LAK with a full core hole on r2SCAN geometries predicts that an O atom (neighbours Ga at 1.86 Å (which has 3 O), Ga at 1.94 Å (5 O), In at 2.07 Å (7 O); 3.32 Å from the defect) at an O vacancy (charge 0; the missing O was bonded to 1 In and 2 Ga; nearest metals Ga at 1.6 Å, In at 1.6 Å, Ga at 2.7 Å, Ga at 3.0 Å and In at 3.2 Å) in a-In-Ga-O (cation ratio In:Ga = 1:1) (remark: such values missed their lab check; a learned potential made the glass) has an O K-edge onset energy relative to that of the same atom in the defect-free cell of -0.36 eV and an O K-edge XAS centroid shift vs. the same atom in the defect-free structure of -0.09 eV. LAK on r2SCAN geometries gives an O atom (bonded to 3 Ga; to 4 Ga without the defect; 2.21 Å from the defect) at an O vacancy (charge +2; the missing O was bonded to 3 Ga and 1 Zn; nearest metals Ga at 2.1 Å, Zn at 2.3 Å, Ga at 2.4 Å, Ga at 2.4 Å and Ga at 3.1 Å) in a-InGaZnO₄ (low density, 5.53 g/cc) (remark: such values missed their lab check; a learned potential made the glass) a ¹⁷O quadrupolar coupling constant C_Q of 4.78 MHz. TASK gives Al₄Ca (I4/mmm, #139) (remark: not checked against measurements) a combined area of the spin-up and spin-down Fermi surfaces of 14.1 Å⁻², a Fermi velocity averaged over the Fermi surface of 8.70 ×10⁵ m/s and a DOS at E_F of 0.245 states/(eV atom). rev-vdW-DF2 predicts that the bond scission of adsorbed CH₂C(CH)OH that gives CH₂C(CH)O* and H* on ruthenium (101̄5) (remark: not checked against measurements) has a ΔE_r (each adsorbed species calculated separately) of -0.83 eV. transition-state theory on r2SCAN+rVV10 predicts that the reaction Mo(CO)5* + H2 → Mo(CO)5(H2) (which leaves the surface) on amorphous Si3N4 with 4.3 NH2 and 4.3 NH per nm², carrying the product of Mo(CO)6 → Mo(CO)5* + CO (1.16 nm² cell, gas at 10 Pa) (remark: not checked against measurements; its edge-sharing tetrahedra may be unusually reactive; one patch of a glass that a learned potential made; the slab has a lower form) has an Arrhenius activation energy E_a with the adsorbed state as initial state, T = 250 °C of 0.98 eV, a log₁₀ of the Arrhenius prefactor for the surface reaction starting from the adsorbed state, in s⁻¹, at 250 °C of 11.7, a log10[k(250 °C)/s⁻¹] for the adsorbed precursor state reacting of 2.2, a log10 of the backward rate constant (s⁻¹) at 250 °C of 9.4, a k_B T² d ln k_des/dT for the gaseous product at 250 °C of 0.55 eV and a log10 A (s⁻¹) for desorption of the gaseous product at 250 °C of 18.3. PBE0-D3(BJ)//ωB97X-D3(BJ) gives the entrance-channel complex for gas-phase formation of W(SiH₂Br)Br₄ from WBr₅ and SiH₂ by insertion (doublet spin state) (remark: not checked against measurements; strong spin-orbit coupling is left out) a ΔH(298 K) relative to separated reactants of -143.8 kJ/mol. rev-vdW-DF2//r2SCAN+rVV10 gives H2S adsorbed on bare Si0.5Ge0.5(100), with buckled dimers (p(2×2)) (coverage 0.82 per nm², intact) (remark: the same calculation in r2SCAN+rVV10 missed its lab check; one random arrangement of the alloy; at best metastable, as a reacted form is lower in r2SCAN+rVV10) an E_slab+ads − E_slab − E_ads,free of -0.84 eV. detailed balance with unit sticking on rev-vdW-DF2 gives SiCl₃CH₃(ads) on HfSi(210) (Si-term., b < c < a) (remark: this method missed its lab check on binding energies) a log10 of the desorption rate constant in s⁻¹ at 200 °C of 9.3, a log10 of the desorption rate constant in s⁻¹ at 300 °C of 10.5 and a log10 of the desorption rate constant in s⁻¹ at 400 °C of 11.2. DFT (LDA) gives Si-alloyed polar Pca2₁ HfO₂ with Si on 6.25% of cation sites (uniform switching through the tetragonal structure, (001) film, ε_biax = -1%, one quasirandom Hf₃₀Si₂O₆₄ cell) (remark: the same calculation in r2SCAN+rVV10 missed its lab check; the tetragonal structure is distorted; real films switch at far lower fields) a forward intrinsic coercive field (maximum-slope estimate from the switching path) of 13.9 MV/cm and a backward-switching intrinsic E_c, from the steepest gradient of the energy–polarization path of 14.4 MV/cm. LAK on r2SCAN geometries gives an O atom (bonded to 2 In and 1 Ga at 1.99 to 2.32 Å) in amorphous In-Ga-Zn-O (In:Ga:Zn = 3:1:2) (no defects, quench #2) (remark: such values missed their lab check; a learned potential made the glass) a ¹⁷O quadrupolar coupling constant C_Q of 4.28 MHz. DFT-HSE06 predicts that the vacancy–H complex (V_N–Hᵢ) in w-AlN (charge -1, spin 1/2, about C1 symmetry, nucleus: N with 4 Al at 1.85 to 1.94 Å, 4.85 Å from the atom with the most spin) has a PAW-sphere p spin population of the atom of 0.018 electrons. r2SCAN+rVV10//rev-vdW-DF2 predicts that B2* dissociation to 2 B* on Rh(211) (remark: the same calculation in rev-vdW-DF2 missed its lab check; the slab's lower magnetic state isn't used) has an activation energy from the adsorbed reactant of 0.47 eV. LC-ωPBE-D3(BJ)/SMD//B3LYP-D4 gives Ga–N bond cleavage in Ga(OH)₂(H₂O)-NHGa(OH)₂(H₂O) (a cluster model of GaN) by HF₂⁻ in aqueous solution (3 extra explicit H2O, [etchant] = 1 M, incoming ligand coordinates to the metal first) (remark: this method missed its lab check; includes the metal's uptake of water; the metal may hold too few waters; forms with a further bridge, which can be much lower, were left out) a ΔG(separated reactants → reactant complex) at 25 °C of -6.4 kJ/mol, a Gibbs energy of activation Δ‡G for TS1 measured from the isolated reactants (formation of the Ga-F bond, 25 °C) of 15.7 kJ/mol, a Gibbs free energy of the first intermediate (bond intact, new non-water ligand on the metal) relative to the separated reactants at 25 °C of -11.5 kJ/mol, a TS2 free energy at 25 °C referenced to infinitely separated reactants (Ga-F bond forming, 2 H transfers) of 1.8 kJ/mol, a Gibbs free energy change at 25 °C from the separated reactants to the second intermediate, with the bond intact and a new non-water ligand on the metal center of -29.3 kJ/mol and a Gibbs energy ΔG of the Ga–N bond-breaking transition state TS3 at 25 °C referenced to infinitely separated reactants of 33.6 kJ/mol. r2SCAN on r2SCAN+rVV10 geometries predicts that the reaction La-O + H2O → La-OH + H-O of one molecule with one La-O bond in amorphous La2Si2O7 (at one 2.36 Å bond picked for a low product, with the attacked La bonded to 7 O, and the leaving O to 3 La at angles of 109° and 110° to the bond) (remark: the same calculation in r2SCAN+rVV10 missed its lab check on reaction energies; a learned potential made the glass; other bonds change too; the search is unsure in glasses with a metal; the molecule falls apart with no barrier; the attacked bond doesn't fully break) has a Δ_rE relative to the infinitely separated molecule and glass, negative if exoergic of -1.67 eV. harmonic transition-state theory on r2SCAN+rVV10//rev-vdW-DF2 gives Al(N(CH₃)₂)* decomposition to Al* and N(CH₃)₂* on aluminum-terminated RuAl(100) (remark: the same calculation in rev-vdW-DF2 missed its lab check on barriers) a log₁₀ of the forward rate constant k_f (s⁻¹) at 200 °C of 1.7, a log₁₀ of the forward rate constant k_f (s⁻¹) at 300 °C of 3.8, a log₁₀ of the forward rate constant k_f (s⁻¹) at 400 °C of 5.2 and a 300 °C reverse rate constant per site at unit coverages, log10(k/s⁻¹) of 8.8. r2SCAN-D4/SMD//B3LYP-D4 gives the aqueous cleavage of the Si-Si bond of SiH-Si at a corner of a ten-atom cage cut from silicon and capped with H, as on a (111) face (a cluster model of silicon) by OH⁻ (3 further explicit waters, etchant at 1 mol/L, direct path with no adduct) (remark: this method missed its lab check) a ΔG(separated reactants → reactant complex) at 25 °C of 28.6 kJ/mol, a G_TS1 − ΣG(isolated reactants) at 25 °C (forming Si–O and breaking Si–Si with H transfer) of 63.3 kJ/mol, a ΔG(INT) relative to isolated reactants (bond cleaved, new group on central atom, T = 25 °C) of 31.7 kJ/mol, a Gibbs free energy of the second transition state (H transfer) relative to the separated reactants at 25 °C of 44.6 kJ/mol and a ΔG of the product complex vs. separated reactants (25 °C) of -42.5 kJ/mol. rev-vdW-DF2 predicts that an ordered monolayer of the carboxylic acid C9H18O2 (R-COOH → RCOO* + ½ H2, R = octyl) on adsorbate-free Cu(100) surface (molecular coverage 3.94 nm⁻², 1 per periodic cell) (remark: this kind of calculation missed its lab check; such tilts were far too large) has a θ_tilt of the chains (vs surface normal) of 49 degrees. DFT-r2SCAN predicts that Ta solute at the bcc Mo Σ5 (001) twist grain boundary (substitutional at the most compressed Mo site, one solute per 0.99 nm²) (remark: this method missed its lab check) has an energy change on moving the solute from a substitutional site in bulk Mo to the segregation site of 0.34 eV. r2SCAN-D4//ωB97X-D3(BJ) gives the gas-phase dissociative ionization e⁻ + NHMe → NMe⁺ (rearranged) + H + 2 e⁻ (parent molecule: methylaminyl radical) (remark: not checked against measurements) a 0 K thermochemical limit for the reaction of 11.14 eV. LAK on r2SCAN geometries gives an O atom (bonded to 3 In and 1 Ga; 3.87 Å from the defect) at an O vacancy holding one H (charge +1; as H on metal; the missing O was bonded to 1 In and 3 Ga; nearest metals Ga at 2.1 Å, Ga at 2.1 Å, In at 2.2 Å, Ga at 2.4 Å and Ga at 3.2 Å) in a-In-Ga-O (cation ratio In:Ga = 1:2) (remark: such values missed their lab check; a learned potential made the glass) a ¹⁷O quadrupolar coupling constant C_Q of 1.77 MHz. ωB97M-V//PBE0-D3(BJ) gives the gas-phase reaction Al(N(CH3)2)I2 → AlHI2 + CH3NCH2 (remark: not checked against measurements) a 298 K enthalpy of reaction of 186.6 kJ/mol. DFT-HSE06 gives a regular Si-Si bond with added H and Cl near the interface of SiO2 on Si(001) (model 2) (1.9 Å into the Si from interface 1) (remark: one site in one model; one charge is only metastable; this method missed its lab check) an ε(+2/+1) − E_VBM, Si of -0.31 eV, an ε(+2/0) − E_VBM, Si of -0.91 eV and an ε(+1/0) − E_VBM, Si of -1.51 eV. r2SCAN-D4//PBE0-D3(BJ) gives the gas-phase reaction BBr3 + H2O → BBr2(OH) + HBr a molar enthalpy of reaction, Δ_rH_m, at 298 K of -67.9 kJ/mol. DFT-r2SCAN predicts that a Zn atom (neighbours O at 1.90, 2.01 and 2.03 Å; H at 1.57 Å; nearest metal Zn at 2.79 Å; 1.57 Å from the defect) at an O vacancy holding one H (charge -1; as H on metal; the missing O was bonded to 1 In, 1 Ga and 2 Zn; nearest metals Ga at 1.5 Å, In at 1.9 Å, Zn at 2.2 Å, In at 3.0 Å and In at 3.6 Å) in amorphous In-Ga-Zn-O (In:Ga:Zn = 2:1:2) (remark: not checked against measurements; a learned potential made the glass; metals trap two of the electrons, and in HSE06 such forms are almost never as stable as charge +1; without the cell's charged background, about 0.2 eV higher per unit of positive charge; with the core hole its sign may differ) has an initial-state Zn 1s core-level shift (CLS) from the mean Zn binding energy in the defect-free film of 0.62 eV and a ΔE_B(Zn 1s, initial state) with respect to the same site in the defect-free cell of 0.43 eV. B2GP-PLYP-D3(BJ)//ωB97X-D3(BJ) predicts that the gas-phase dissociative electron attachment e⁻ + Se(OMe)2 → Se(OMe) + OCH3⁻ (remark: not checked against measurements) has a 0 K thermochemical limit for the reaction of 0.90 eV. binary-encounter-Bethe (BEB) theory on Hartree-Fock orbitals with an ωB97M-V threshold predicts that gaseous MoO2MeCl (name: chloro(methyl)dioxomolybdenum) (remark: not checked against measurements; Hartree-Fock's electronic state may differ from DFT's) has an electron-impact ionization rate constant (Maxwellian EEDF, T_e = 2 eV) of 9.5e-17 m³/s, an electron-impact ionization rate constant (Maxwellian EEDF, T_e = 3 eV) of 1.1e-15 m³/s, an electron-impact ionization rate constant (Maxwellian EEDF, T_e = 5 eV) of 1e-14 m³/s and an electron-impact ionization rate constant (Maxwellian EEDF, T_e = 10 eV) of 6.5e-14 m³/s. ωB97M-V//PBE0-D3(BJ) gives the gas-phase reaction CH2CCHCCH → CH2CCCCH + H a 298 K enthalpy of reaction of 352.6 kJ/mol. DFT-r2SCAN gives hcp Ti (303̄2)[12̄10] symmetric tilt grain boundary (remark: not checked against measurements; r2SCAN puts another bulk phase lower; may depend on the cell's size) a Griffith work of fracture to the crystal's plain, relaxed surfaces of 3.43 J/m^2. harmonic transition-state theory on RPBE//rev-vdW-DF2 predicts that Ta(CH₃)₃(ads) → Ta(CH₃)₂(ads) + CH₃(ads) on ε-TaN(101̄1) (N termination) has a log₁₀ of the forward rate constant k_f (s⁻¹) at 200 °C of 10.1, a log₁₀ of the forward rate constant k_f (s⁻¹) at 300 °C of 10.6, a log₁₀ of the forward rate constant k_f (s⁻¹) at 400 °C of 10.9 and a 300 °C reverse rate constant per site at unit coverages, log10(k/s⁻¹) of 5.2. RPBE predicts that SiH₂ on an otherwise clean Co(0001) surface (molecular adsorption, coverage 1.19 nm⁻²) (remark: the same calculation in r2SCAN+rVV10 missed its lab check) has an E_slab+ads − E_slab − E_ads,free of -3.22 eV. HSE06 on r2SCAN geometries predicts that Sn-doped ZnO (P63mc, 2.78% of Zn sites substituted, 1.2×10²¹ cm⁻³) (neutral dopants on a regular lattice, r2SCAN cell of the dopant-free crystal, SOC off) (remark: not checked against measurements) has a theoretical bandgap of the undoped material of 2.514 eV and a theoretical E_LUMO − E_HOMO of the doped cell over the sampled k-points of 1.144 eV. PBE0-D3(BJ)/SMD//B3LYP-D4 gives the aqueous cleavage of the In-N bond of [In(OH)3-NH2]⁻ (a cluster model of InN in an alkali) by F⁻ (3 extra explicit H2O, [etchant] = 1 M, incoming ligand coordinates to the metal first) (remark: this method missed its lab check; continuum solvation is poor at so high a charge; the metal has fewer neighbors than in many solids, so may react far more easily than its film; the metal may hold too few waters; ωB97M-V's barriers on metals are below measured ones) an overall free-energy barrier ΔG‡ (25 °C, largest climb from the reactants or any earlier minimum) of 31.6 kJ/mol and a base-10 logarithm of the per-bond Eyring rate in s⁻¹ at 25 °C and an etchant concentration of 1 mol L⁻¹ of 7.3.